Calculated properties

[r2SCAN+D4] MgNaSb (space group P4/nmm), (100) face, 11.5-Å-thick slab: conduction band minimum below the vacuum level = 3.02 eV
[MACE-MPA-0 (machine-learned potential)] Cu6HfZr (space group R-3): lowest optical phonon frequency at Γ (imaginary shown as negative) = 59.94 cm^-1
[PBEsol+DMFT] YRu2Ge2 (space group I4/mmm), (100) surface, 4.2 Å film: largest paramagnetic-state d-shell local moment at long times = 0.321 μB, maximum instantaneous local moment of a d shell = 1.532 μB, mass enhancement m*/m = 1.339
[PBE0@PBE] Ga2InSe2Te (space group Cm): calculated E_g^dir = 1.726 eV
[r2SCAN meta-GGA] D024 Pt3Ti (space group P6_3/mmc), Mg replacing Ti (site 2 of 2), sublattice concentration 1/12: unit-cell edge length a = 5.552 Å, length of lattice vector c = 9.032 Å, mean distance between the dopant and its 12 nearest neighbours = 2.808 Å, ΔV/V (per-atom volumes) = -0.028 %
[r2SCAN meta-GGA] MgSe3Zn2 (space group I-4m2): calculated largest E_g near the Fermi energy = 2.249 eV, calculated electronic gap between occupied and empty levels = 2.249 eV
[HSE06 hybrid DFT] Hg3S2Se2Zn (space group Cmm2): calculated largest E_g near the Fermi energy = 0.645 eV, calculated electronic gap between occupied and empty levels = 0.645 eV
[DFT (PBEsol)] Ag3Au5Ca2In4Mg2 (space group Cm): enthalpy of formation = -0.42 eV/atom
[rev-vdW-DF2] InRh2Sn (space group I4/mmm): calculated band gap E_g = 0.00 eV
[HSE06 hybrid DFT] hP12-WB2 (space group P63/mmc): DOS within ~0.4 eV of E_F = 0.212 states/eV per atom
[r2SCAN meta-GGA] Ag3BaCa2O6 (space group C2/m): mass density = 6.043 g/cm^3, mean nearest-neighbour distance = 2.200 Å, unit-cell edge length a = 9.088 Å, b lattice parameter = 5.920 Å, length of lattice vector c = 6.681 Å, angle β between the conventional lattice vectors a and c = 103.0 degrees
[DFT (PBEsol)] Mg4CuZn (space group I422), (100) surface, 6.5 Å film: E_vac − E_F = 3.44 eV
[TM] Ga2MoNi3 (space group P4/mmm): DOS within ~0.4 eV of E_F = 0.695 states/eV per atom
[r2SCAN meta-GGA] Ba2Ga4SnZn3 (space group P-4m2): unit-cell edge length a = 4.536 Å, length of lattice vector c = 11.13 Å
[r2SCAN meta-GGA] Ag2GaS4Sr (space group I-42m): unit-cell edge length a = 6.811 Å, length of lattice vector c = 7.505 Å, mass density = 4.782 g/cm^3, mean nearest-neighbour distance = 2.447 Å, minimum nearest-neighbour distance = 2.282 Å
[HSE06 hybrid DFT] NiO4W (space group P2/c), P replacing O (next to 1 Ni and 2 W), sublattice concentration 1/16 (remark: not the ground state): calculated electronic gap between occupied and empty levels = 1.191 eV, total spin magnetic moment of the cell = 7 μB, maximum local spin moment = 1.740 μB
[r2SCAN meta-GGA] BiIn2Mg (space group P4/mmm) (remark: doubtful): DOS within ~0.4 eV of E_F = 0.412 states/eV per atom
[r2SCAN meta-GGA] CoFe2Mn4Ni3Pd2 (space group I4mm): calculated band gap E_g = 0.00 eV
[DFT (PBEsol)] CaF2-type N2U: calculated largest E_g near the Fermi energy = 0.681 eV, calculated electronic gap between occupied and empty levels = 0.681 eV
[GLLB-SC] Be2CdSe3 (space group Fdd2), (010) face, 11.6-Å-thick slab: calculated band gap E_g = 3.87 eV
[optB86b-vdW] HgSnBi2 (space group R-3m), (11-20) surface, 8.8 Å film (remark: doubtful: it includes the strain energy of another functional's geometry): surface energy = 0.52 J/m²
[r2SCAN meta-GGA] Ge3Ta2Ti3 (space group P6_3/mcm), neutral Ti vacancy, 32-site supercell: mean outward displacement of first-shell atoms from the defect site = -0.090 Å, displacement d_max of the most displaced host atom = 0.150 Å
[DFT (PBEsol)] Pb2Pt (space group I4/mcm), (100) face, 7.0-Å-thick slab (remark: doubtful): DOS within ~0.2 eV of E_F = 0.405 states/eV per atom
[PBEsol+DMFT] Pt2Si2TiZr (space group Pmc2_1), (010) face, 7.4-Å-thick slab: largest paramagnetic-state d-shell local moment at long times = 0.282 μB, maximum instantaneous local moment of a d shell = 1.646 μB, mass enhancement m*/m = 1.133